{"compound": "SiClN(C(CH3)(NCH3))(CH3) on Ni/Si-terminated NiSi(111)", "method": "rev-vdW-DF2", "remark": "some starts fell apart, so it may be short-lived", "adsorbate Si–Cl bond length [Å]": 2.11}